According to DFT (LDA), the (0 1 0) face of MnAl2 (Fddd, #70) (t_film = 3.9 Å) has a workfunction of 4.55 eV. At the DFT-PBEsol level, the (010) surface of AuCuSn3 (P-1) (13.8 Å film) shows a workfunction of 4.31 eV. According to HISS, the (10-11) surface of Ni6Ga8Al (R-3) (11.1 Å film) has a workfunction of 4.64 eV. According to r²SCAN+SOC, the (10-10) face of Nb2PtAl3 (P63/mmc, #194) (t_film = 13.5 Å) has a workfunction of 3.98 eV. At the DFT-PBEsol level, the (001) surface of MoNi3 (Pmmn) (13.2 Å film) shows a workfunction of 4.57 eV. According to hybrid DFT (HSE06), the (1 0 0) face of La2Pt2Au (P4/mbm, #127) (t_film = 11.5 Å) has a workfunction of 3.01 eV. At the optB88-vdW level, a 2D slab of TaMoS2Se2 (Pmc21, #26) (2-layer) (remark: doubtful) shows a workfunction of 5.93 eV. At the HSE12s level, the (11-20) face of ScZrN2 (R-3m, #166) (t_film = 9.6 Å) shows a workfunction of 2.27 eV.